Simulation summary

The (102) surface plane of tetragonal ZnCu2SiTe4 [I-4, No. 82] was studied in r2SCAN+rVV10 (remark: may be polar), where its surface energy equals 0.6 J/m2.